DFT results

With CCSD(T)-corrected RPA+rSE//r²SCAN+rVV10, we obtain for amorphous SiO2 with 4.1 F per nm², with adsorbed H2O (intact molecule, surface coverage 0.69 nm^-2) (remark: not checked against measurements; one small patch, and a learned potential made the glass; the surface is metastable, as it has a lower form) an adsorbate binding energy Eb (more negative = stronger binding) of -0.32 eV.